{"compound": "Cs2CdThO4", "space_group": "P2/m, No. 10", "method": "r2SCAN", "enthalpy of formation [eV atom⁻¹]": -2.3}
{"compound": "La2PdGe", "space_group": "P21/m, No. 11", "method": "r2SCAN", "mean net atomic charge of La from Bader analysis [e]": 1.43, "mean net atomic charge of Pd from Bader analysis [e]": -1.37, "mean net atomic charge of Ge from Bader analysis [e]": -1.49}
{"compound": "Si(NH3)2F4", "space_group": "P21/c, No. 14", "method": "r2SCAN+rVV10", "NN N–H separation [Å]": 1.02, "NN Si–F separation [Å]": 1.68}
{"compound": "Ba3Ag2Ge2", "space_group": "C2/m", "method": "r2SCAN", "ε_1 at 633 nm": 4.3, "absorptive part ε_2 of the complex permittivity for 633 nm light": 13}
{"compound": "La6C2NF3", "space_group": "C2/m, No. 12", "method": "r2SCAN", "principal EFG component V_zz at the C site [×10²¹ V/m²]": 0.28, "η of the EFG at C": 0.16, "principal EFG component V_zz at the N site [×10²¹ V/m²]": 0.39, "η of the EFG at N": 0.41, "N quadrupolar coupling constant C_Q (absolute value) [MHz]": 0.195, "maximum nitrogen nuclear quadrupole resonance (NQR) frequency [MHz]": 0.166}
{"compound": "FrBi(CO3)2", "space_group": "C2/c, No. 15", "method": "r2SCAN", "mean Bader atomic volume of francium [Å3]": 38.6, "mean Bader atomic volume of bismuth [Å3]": 19.0, "mean Bader atomic volume of carbon [Å3]": 3.3, "mean Bader atomic volume of oxygen [Å3]": 16.2}
{"compound": "Ni3Cu2Ge", "space_group": "Cmmm", "method": "r2SCAN", "enthalpy of formation [eV atom⁻¹]": -0.1}
{"compound": "La2PtGa8", "space_group": "P4/mmm, No. 123", "method": "r2SCAN", "remark": "metallic, and in good metals electrons carry most of the heat", "B/G": 1.77, "compressional wave velocity [km/s]": 4.19, "transverse speed of sound [km/s]": 2.38, "average speed of sound [km/s]": 2.65, "Debye temperature T_D [K]": 288, "theoretical minimum κ_L [W/mK]": 0.66}
{"compound": "Rb2BaThO4", "space_group": "P2/m", "method": "r2SCAN", "cell volume per atom [A^3/atom]": 21}
{"compound": "KCuCoCl5", "space_group": "C2/c, No. 15", "method": "r2SCAN+U+rVV10", "3p orbital population per Cl atom (occupied states)": 5.6, "VBM-referenced center of mass of the occupied Cl 3p partial DOS [eV]": -2.22}
{"compound": "Ir2Cu3", "space_group": "R-3m, No. 166", "method": "r2SCAN", "Fermi-level density of states [per eV per atom]": 0.71}
{"compound": "Ca3La2Pd2", "space_group": "C2/m, No. 12", "method": "r2SCAN", "5d orbital population per La atom (occupied states)": 2.4, "La 5d-band center vs. E_F (occupied states) [eV]": -1.40, "4f orbital population per La atom (occupied states)": 0.1, "La 4f-band center vs. E_F (occupied states) [eV]": -1.99, "4d orbital population per Pd atom (occupied states)": 9.4, "Pd 4d-band center vs. E_F (occupied states) [eV]": -3.34}